Simulation summary

Q: What does rev-vdW-DF2 give for a (001) slab of La$_2$AsSe (I4$_1$/amd) (6.1 Å film)?
A: The computed band-gap energy is 0.00 eV.

Q: What does PET-OMat-S (machine-learned potential) give for TaW$_2$ (P6$_3$/mmc)?
A: The compression modulus is 235 GPa.

Q: What does r2SCAN+SOC give for a (110) slab of CaLa$_2$Zn (P4mm) (7.7 Å film)?
A: The surface energy per unit area is 0.68 J/m².

Q: What does PET-MAD-S 1.6 (machine-learned potential) give for a neutral tungsten monovacancy in NbWIr$_2$ (Pmmm) (32-atom cell, from the pure elements)?
A: The formation energy is 2.42 eV.